Simulation summary

[RPA+rSE@PBEsol//r2SCAN+rVV10] AlCl3 on AlN(0001) with the top Al atoms 75% NH2- and 25% NH3-covered, adsorbed as the whole molecule, 1.00 per square nanometre (remark: not checked against measurements; the slab has an unscreened polarization field; counts from the monomer, though the vapour can be largely dimers): adsorption energy, defined as E(adsorbate/surface) − E(surface) − E(free adsorbate) = -2.37 eV